## B44C3 (space group P1)
DFT (r2SCAN) results
heat of formation: 0.0 eV per atom

## PtTe (space group R-3m)
DFT (r2SCAN) results
bulk modulus B: 55 GPa